Computed values

## ZnInGaO4 (R3m), Se on O's site, ordered model, (1 Ga + 3 Zn)-coordinated O site, neutral, 1e20 defects/cm³, averaged over directions
PBEsol (partly with r2SCAN force constants) + T-matrix and Boltzmann transport results
remark: the same calculation in r2SCAN missed its lab check; the real, disordered material conducts heat much less well
lattice thermal conductivity κ_L at 200 K: 28.6 W/m·K
lattice thermal conductivity κ_L at 400 K: 13.2 W/m·K
lattice thermal conductivity κ_L at 600 K: 8.67 W/m·K

## gas-phase reaction Ir(C5Me5)(cod) → Ir(C5Me5) + cod, cod: 1,5-cyclooctadiene
a collision-limit estimate on PBE0-D3(BJ) results
remark: not checked against measurements
log10(k∞,max/s⁻¹) at 200 °C: -32.8
log10(k∞,max/s⁻¹) at 300 °C: -23.2
log10(k∞,max/s⁻¹) at 400 °C: -16.5

## (0001)-oriented α-Al2O3 with a hydroxylated surface (15.3 bridging OH sites/nm²), band of the Hf-Cl stretch of Cl bonded to Hf (one mode per cell) at the reacting site after the step O-H* + O-HfCl3* → (O)2HfCl2* + HCl (earlier: HfCl4 binds at O-H and loses Cl as HCl), lateral cell size 1.4 nm²
rev-vdW-DF2 results
remark: such values missed their lab check in r2SCAN+rVV10; the product may have lower forms; less sure, as it couples to atoms that were held
harmonic frequency: 322 cm-1

## clean (0001) surface of ruthenium, reaction benzotriazole → C6H5N3* (with its ring open), cell footprint 1.01 nm², gas pressure set to 10 Pa
transition-state theory on rev-vdW-DF2//r2SCAN+rVV10 results
remark: this method missed its lab check on sticking probabilities
activation energy of the reaction from the adsorbed state, from the local Arrhenius slope at 250 °C: 0.12 eV
log10 of the rate constant from the adsorbed state in s⁻¹ at 250 °C: 12.2
log10(k_rev/s⁻¹) at 250 °C: -0.8
log10 of the probability of reaction per gas-surface collision at 250 °C: 0.0